Simulation summary

| crystal | system | method | remark | bond length d(O-Si) [angstrom] | distance from surface O to the bonded Co atom of the adsorbate [angstrom] |
|---|---|---|---|---|---|
| α-cristobalite SiO₂(101) surface with 4.9 single silanol groups per nm² | surface O atom (bonded to Si, and to Co of the adsorbate; 0.3 Å below the adsorbate-free surface's top heavy atom) beside the adsorbed product of the step O-Co(C5H5)* + H2O2 → O-Co(OOH)* + CpH (earlier: CoCp2 binds at O-H and loses Cp as CpH), adsorbate coverage of 0.61 per nm² | r2SCAN+rVV10 | the product may have lower forms | 1.59 | 1.82 |